DFT results

With rev-vdW-DF2//r2SCAN+rVV10, we obtain for the reaction Ga* + 3 F* + 3 Zn(C2H5)2(g) → Ga vacancy + Ga(C2H5)3(g) + 3 ZnF(C2H5)(g) at a top Ga atom (originally bonded to 5 F) on GaF3(01-12) slab at its fivefold-coordinated site (2.01 nm² surface cell) (remark: r2SCAN+rVV10 missed its lab check on which materials etch) an overall reaction energy per atom removed of 2.92 eV. Calculations on an interstitial palladium atom in ordered Mg0.5Zn0.5Se (No. 115) (atomically ordered alloy) with DD-RSH-CAM yield a distance from the Pd atom to its nearest neighbour, Se (charge +2) of 2.74 Å, a distance from the Pd atom to its nearest neighbour, Zn (charge +1) of 2.67 Å and a distance from the Pd atom to its nearest neighbour, Se (charge 0) of 2.66 Å. Calculations on Ba on Ga's site in GaAl3P4 (P-43m) (an ordered alloy) with HSE yield a distance from the Ba atom to its nearest neighbour, P (charge +1) of 2.86 Å, a displacement of the Ba atom from the lattice site (charge +1) of 0.76 Å, a distance from the Ba atom to its nearest neighbour, P (charge 0) of 2.85 Å, a displacement of the Ba atom from the lattice site (charge 0) of 0.66 Å, a distance from the Ba atom to its nearest neighbour, P (charge -1) of 2.88 Å and a displacement of the Ba atom from the lattice site (charge -1) of 0.35 Å. Calculations on the reaction MoCl4* + H* → MoCl3* + HCl* on Mo/Si-terminated tetragonal MoSi2(110) with harmonic transition-state theory on r2SCAN+rVV10//rev-vdW-DF2 (remark: the same calculation in rev-vdW-DF2 missed its lab check on barriers; the path's real top is probably higher; only an estimate, as no saddle converged) yield a log10 of the forward rate constant in s⁻¹ (200 °C, per site at unit coverages) of -4.8, a log10 of the forward rate constant in s⁻¹ (300 °C, per site at unit coverages) of -1.4, a log10 of the forward rate constant in s⁻¹ (400 °C, per site at unit coverages) of 1.0 and a log10 of the backward rate constant in s⁻¹ (300 °C, per site at unit coverages) of 10.8.